First-principles data

Calculations on trigonal LN (+1% biaxial strain in the (11-20) plane, other dimensions held) with DFT-PBEsol yield a lowest ω_opt(Γ) (< 0 if imaginary) of 144.0 1/cm.
With DFT-PBEsol, we obtain for EuCu2Sn2 in C2/m a lowest ω_opt(Γ) (< 0 if imaginary) of 83.36 1/cm.